Calculated properties

HSE06+BSE predicts that Ga4AlBN6 in No. 146 (uniaxial ε_[0001] = +2%, ε_⊥ = 0) has a refractive index at λ = 589 nm from the Bethe–Salpeter equation of 2.332.